binary-encounter-Bethe (BEB) theory on G0W0 levels//ωB97X-D3(BJ) predicts that gaseous SiH3(dmp) (name: (3-dimethylaminopropyl)silane) (remark: this method missed its lab check) has a maximum total electron-impact ionization cross section of 21.8 Å².
r²SCAN predicts that Si diffusion via vacancies in divanadium nitride (V$_2$N) (P$\bar{3}$1m, #162) (V-site substitutional–vacancy pair, vacancy also on the V site) has a Bader charge of Si in the lowest-energy configuration of 0.37 e, a m_Si, lowest-energy state of 0 Bohr magnetons, a relaxation volume in the lowest-energy state of -0.7 Å^3 and a minimum Si-N distance in the ground state of 1.80 Å.
one-shot HSE06 on r2SCAN+rVV10 orbitals and geometries gives a free-standing (110) film of 8 cation layers cut from polar orthorhombic (Pca21) Hf0.5Zr0.5O2 (polar axis c, Hf and Zr in alternate planes, with 1 × (O added as a peroxide) on each face per 37 Å² cell) (remark: this method missed its lab check; the k-mesh can miss a band edge) an ionisation energy from the bulk band edge (mean of both faces) of 8.15 eV.
CCSD(T)//ωB97X-D3(BJ) gives the gas-phase dissociation In(iPr)2 → In(iPr) + iPr (remark: not checked against measurements) a D_0 of 0.78 eV.
HSE predicts that C replacing Al neighboring La replacing Al in alpha-alumina (charge +2, spin 1/2, about C1 symmetry, nucleus: O with 2 Al at 1.83 to 1.85 Å, 1 O at 2.08 Å and 1 La at 2.14 Å, with the most spin) has an oxygen-17 hyperfine interaction tensor eigenvalue closest to zero of -10.4 MHz, an intermediate-magnitude principal value of the ¹⁷O hyperfine tensor of -11.1 MHz, a ¹⁷O principal hyperfine coupling constant (largest in magnitude) of -266 MHz and a core-polarisation term of the isotropic ¹⁷O HFCC of 71.1 MHz.
r2SCAN+rVV10 predicts that the reaction Pb* + 2 F* + 2 HCOOH(g) → Pb vacancy + Pb(HCOO)2(g) + 2 HF(g) at a top Pb atom (originally bonded to 7 F) on β-PbF$_2$(111) surface (1.35 nm² supercell) (remark: this method missed its lab check on which materials etch; may include a rearrangement of the surface; the vacancy's form may be peculiar to r2SCAN+rVV10) has a ΔE$_{rxn}$ per atom removed (overall reaction) of 2.37 eV.
r²SCAN gives Br trapped at a vacancy of N in Ti2N (P42/mnm) (Br next to 6 Ti) a smallest ħω of the three localized Br modes in a rigid host lattice of 31 meV, a second-lowest of the three local vibrational mode energies of Br (host atoms fixed) of 37 meV and an energy of the highest of the three local vibrational modes of Br in a frozen host lattice of 37 meV.
rev-vdW-DF2 gives an ordered monolayer of the carboxylic acid C13H10O2 (R-COOH → RCOO* + ½ H2, R = biphenyl-4-yl) on clean Co(0001) (remark: not checked against measurements; a small difference, which magnifies errors) an energy change per molecule added on taking the packing density from 3.17 to 3.81 per nm² (negative if energy is released) of -2.3 eV and an energy change per molecule added on taking the packing density from 3.81 to 4.76 per nm² (negative if energy is released) of -1.9 eV.
HSE06 ΔSCF on r2SCAN+rVV10 geometries gives an O atom (in Cl2MoO2; bonded to Mo, and to Sn of the surface) of reacted MoO2Cl2 (turned into Cl2FMoO2 (with F from the slab, on F and Sn)) on fluorinated rutile SnO2(110), with 4.7 terminal F and 4.7 bridging F per nm² (coverage 0.78 per nm²) (remark: its lab check passed, but had no case like this; other products may be lower) an O 1s core ionization energy (relative to the vacuum level of the surface with no adsorbate, calibrated using one experimental peak) of 537.18 eV and an O 1s binding energy shift relative to the substrate peak of -1.56 eV.
r2SCAN+rVV10 predicts that a gain peak (mostly the rock of CH3 bonded to C) in the infrared difference spectrum (after less before, reacting groups only, field normal to the surface, 20 cm-1 line width) of the step ZnEt2 → ZnEt* + Et* on Ru(0001), with a quarter layer of O in hcp hollows (2×2) (1.0 nm² surface cell) (remark: such values missed their lab check in r2SCAN+rVV10; the product may have lower forms) has a harm. freq. of 1159 cm⁻¹.
rev-vdW-DF2 predicts that the reaction CH2CC* → CH2* + C2* on Al-terminated Ni2Al3(10-11) (remark: this method missed its lab check) has an activation barrier relative to the adsorbed reactant of 1.26 eV.
r²SCAN predicts that interstitial O near the a-SiO$_2$/a-InGaZnO$_4$ interface (site in a-SiO$_2$ at 1.8 Å from interface no. 1, coordinated by 2 Si in the +2 state and by 2 Si in the -2 state) (remark: one site in one model; a metastable level in HSE06; includes a wider rearrangement of the stack; the defect moves or rebonds away from this site; not converged with the cell's size; an unsure charge correction; its depth differs with its charge; the same calculation in HSE06 missed its lab check) has a (+2/+1) charge transition level above the VBM of amorphous InGaZnO$_4$ of 0.51 eV.
r2SCAN+rVV10 gives AlN(10$\bar{1}$0) with one OH on each top Al and one H on each top N, with adsorbed CF$_2$ (coverage 1.08 per nm², reacted: CHOF2 (with OH from the surface, on Al)) (remark: not checked against measurements; the surface is metastable, as it has a lower form; other products may be lower) a reactive adsorption energy relative to the gas-phase molecule (negative = exothermic) of -1.52 eV.
transition-state theory on rev-vdW-DF2//r2SCAN+rVV10 predicts that the ligand transfer O* + TaF5 → O-TaF4* + F*, which hands F to a top In atom (originally bonded to 5 O) on bare bixbyite In2O3(111) (1.78 nm² cell) (remark: not checked against measurements; a higher saddle may lie on the way; the barrier may be largely the molecule's release from another site; the ligand ends on another atom) has a log10 of the rate coefficient in s⁻¹ for crossing the activation barrier from the adsorbed state, 150 °C of 2.4, a log10 of the rate coefficient in s⁻¹ for crossing the activation barrier from the adsorbed state, 250 °C of 4.5 and a log10 of the rate coefficient in s⁻¹ for crossing the activation barrier from the adsorbed state, 350 °C of 6.0.
r2SCAN molecular dynamics predicts that one impact of a neutral 15 eV Ar atom on Mo(110), with half a layer of O in threefold hollows (2×1) (incident along the normal, aimed at a point 0.1 Å from the middle of the widest gap between the top atoms, on a line that passes 1.57 Å from Mo 0.1 Å below the top and 1.60 Å from Mo 0.1 Å below the top, slab at 0 K, depths below the host's highest atom, negative above it) (remark: one trajectory, not a mean) has a kinetic energy of the projectile at t = 1.3 fs of 15.03 eV, a kinetic energy of the projectile at t = 8.9 fs of 14.98 eV, a kinetic energy of the projectile at t = 16.6 fs of 14.58 eV, a kinetic energy of the projectile at t = 24.5 fs of 13.12 eV, a kinetic energy of the projectile at t = 33.1 fs of 8.60 eV and a kinetic energy of the projectile at t = 40 fs of 3.26 eV.
PBEsol ΔSCF on r2SCAN+rVV10 geometries gives an F atom (bonded to B) of intact adsorbed BF3 on clean, distorted cubic TaN(100) surface (adsorbed at a surface density of 0.65 × 10¹⁴ per cm²) (remark: its lab check passed, but had no case like this; the thin slab distorts; the surface is metastable, as it has a lower form; the slab is probably too thin, so it may be 0.4 eV off) an E$_B$(F 1s) (E$_F$ = 0, calibrated to one experimental line) of 687.05 eV.